DFT results

According to r²SCAN, a (001) slab of Co4 Ga3 Hf2 in C2/m (thickness t = 7.8 Å) (remark: doubtful: the cells may be in different spin or electronic states, so their differences needn't come from the stated change) has a net spin moment of 0.11 μ_B/atom.

At the GGA-PBEsol level, a (101̄0) slab of Co1 Cu4 Pt1 in P3̄m1 (thickness t = 4.5 Å) shows a net spin moment of 0.28 μ_B/atom.